Calculations on a surface Zn atom (bonded to 3 O, and to N of the adsorbate; 1.3 Å below the adsorbate-free surface's top heavy atom; one of 3 alike) beside the adsorbed product of the step OH* + N2H4 → NHNH2* + H2O on hydroxylated wurtzite ZnO(0001) surface with 5.6 OH per nm² in bridge sites (adsorption density 0.92 nm⁻²) with r2SCAN on r2SCAN+rVV10 geometries (remark: the slab has an unscreened polarization field; the product may have lower forms) yield a Zn Bader charge (ground state) of 1.24 e, a final-state partial charge on Zn from Bader analysis, including the charge of the core hole of 1.83 e and a range of initial-state Zn 2p3/2 core-level shifts among like atoms (max − min) of 0.24 eV.